Task: estimate the PBEsol result for W2Mo2RuRhCo10 (space group Imm2).
Answer: cell volume per atom 11.6 Å3/atom

Q: What does HSE06 give for Hf2ZrC3 (space group I4/mmm)?
A: The electronic DOS in a window of about ±0.2 eV centered on the Fermi energy is 0.093 states/eV per atom.

Task: estimate the PBEsol result for Cd4PdPtCu6 (space group R-3m).
Answer: formation energy -0.11 eV/atom

Task: estimate the LDA result for PdNb2S4Se2 (space group C2/m).
Answer: electronic DOS in a window of about ±0.2 eV centered on the Fermi energy 0.181 states/eV per atom

Task: estimate the r2SCAN result for Ti_{W}× in W2TiMoTe8 (space group P-6m2) (36-atom cell, from the pure elements) (remark: doubtful: it includes the strain energy of another functional's geometry).
Answer: energy of formation -1.32 eV

Q: What does PBEsol give for the (001) surface of PtPd4Cu4 (space group I4/mmm) (7.4 Å film) (remark: doubtful)?
A: The electronic DOS in a window of about ±0.2 eV centered on the Fermi energy is 0.923 states/eV per atom.

Q: What does PBEsol give for nickel stannate (space group R-3)?
A: The cell volume per atom is 11.0 Å3/atom.

Task: estimate the r2SCAN result for a Mn2Rh3Ge(010) slab (space group Cmmm) (12.8 Å film).
Answer: calculated band gap Eg 0.00 eV

Task: estimate the PET-OMat-S (machine-learned potential) result for a Sr2GeAsSb(100) slab (space group P-1) (13.5 Å film).
Answer: specific surface energy 0.41 J m-2

Task: estimate the r²SCAN-L result for In_{Mg} in antiperovskite MgCo3C (12.5% In).
Answer: electronic DOS in a window of about ±0.4 eV centered on the Fermi energy 0.721 states/eV per atom, spin polarisation in the vicinity of the Fermi level -13.68 %, net μ_spin per cell 9.229 μB and maximum site-projected spin moment 0.497 μB

Q: What does PBEsol give for Co_{Sn}× (11-fold site) in Co5Ga3Sn2 (space group P21/m) (40-atom cell) (remark: doubtful: it relaxed to a cell whose proportions differ from the given one's by over 8%)?
A: The electronic DOS in a window of about ±0.4 eV centered on the Fermi energy is 1.097 states/eV per atom, the spin polarisation in the vicinity of the Fermi level is -11.44 %, the net μ_spin per cell is 5.117 μB and the maximum site-projected spin moment is 1.611 μB.

Task: estimate the MS-B86bl result for Pb_{V} in rutile vanadium dioxide (1 in 8) (remark: doubtful: it includes the strain energy of another functional's geometry).
Answer: substitution energy E_sub 5.50 eV

Task: estimate the PBEsol result for a Ru2Co2NiAl5(11-20) slab (space group R-3m) (8.2 Å film).
Answer: calculated band gap Eg 0.00 eV

Task: estimate the HSE06 result for ordered Zr0.5Ti0.5PtSi (space group R3m).
Answer: calculated band gap Eg 1.79 eV

Q: What does MACE-MPA-0 (machine-learned potential) give for the (110) surface of La2Ti2O7 (space group C2/m) (17.3 Å film)?
A: The specific surface energy is 0.79 J m-2.

Task: estimate the r²SCAN+D3(BJ)+SOC result for Cd_{Al} in Nb5Al (space group C2/m) (1 in 4).
Answer: electronic DOS in a window of about ±0.4 eV centered on the Fermi energy 0.880 states/eV per atom

Task: estimate the r2SCAN result for Pb_{W} (11-fold site) in WAl4 (space group P1) (1 in 6).
Answer: substitution energy E_sub 3.41 eV

Task: estimate the r2SCAN result for ordered Hg0.2Zn0.8Te (space group R3m).
Answer: formation energy -0.48 eV/atom

Task: estimate the r2SCAN result for the (10-10) surface plane of calcium-intercalated graphite (CaC6) (3.7 Å film).
Answer: electronic DOS in a window of about ±0.2 eV centered on the Fermi energy 0.099 states/eV per atom

Q: What does r2SCAN give for a TaRu3Ge2(101) slab (space group P4/mmm) (11.4 Å film)?
A: The specific surface energy is 1.92 J m-2.

Q: What does HSEsol give for Ba6Mg2In (space group Fmmm)?
A: The electronic DOS in a window of about ±0.2 eV centered on the Fermi energy is 0.792 states/eV per atom.

Q: What does HSE06 give for an ordered Hg0.4Zn0.6S0.4Te0.6(010) slab (space group Imm2) (8.5 Å film)?
A: The valence band maximum below the vacuum level is 5.21 eV.

Task: estimate the r2SCAN result for CuCoCl3I (space group P1).
Answer: total magnetic moment per atom 0.67 μB per atom

Q: What does HSE03 give for an ordered Ga0.4Al0.6P(100) slab (space group C2) (12.9 Å film)?
A: The electron affinity χ is 4.47 eV.